Computed values

## orthorhombic Ti₇Ga₂Sn₂B₈ (titanium gallium tin boride) (Pmn2₁)
DFT-r2SCAN results
shear modulus: 139 GPa
E-modulus: 327 GPa

## rhombohedral Pa₃SbN₄ (R-3m)
DFT-r2SCAN results
shear modulus: 72 GPa
E-modulus: 189 GPa